DFT results

formula	space group	case	functional	result
Ca2CuF8 (100) surface	#12	4.4-Å-thick slab	hybrid DFT (HSE06)	electron affinity 6.0 eV
CrPt5 (010) surface	#65	17.5-Å-thick slab	DFT (PBEsol)	density of states within about 0.2 eV of the Fermi level 1.306 states/eV per atom; spin polarisation near the Fermi level 40.50 %; largest spin moment on one atom 2.459 μB
SrPtO3	#148	-	SevenNet-0 (machine-learned potential)	lowest optical phonon at the zone centre (negative if imaginary) 101.6 cm⁻¹
Y5HfP6 (010) surface	#12	5.9-Å-thick slab	DFT (PBEsol)	work function 3.4 eV